We ran r2SCAN on Al on Hf's site next to Sn on Hf's site in monoclinic HfO2 (space group P21/c) (charge -1) and found that its net Bader charge of one hafnium atom located 3.0 Å from the centre of the defect is 2.64 e, its q_Bader(O) for one atom 3.1 Å from the defect center (lower of 2 distinct values at this distance) is -1.42 e, its Bader charge on a single O atom at 3.1 Å from the defect centre, the higher of 2 distinct values there is -1.30 e, its net Bader charge of one oxygen atom located 3.2 Å from the centre of the defect is -1.30 e, its net Bader charge of one oxygen atom located 3.4 Å from the centre of the defect is -1.42 e and its net Bader charge of one oxygen atom located 3.9 Å from the centre of the defect is -1.40 e.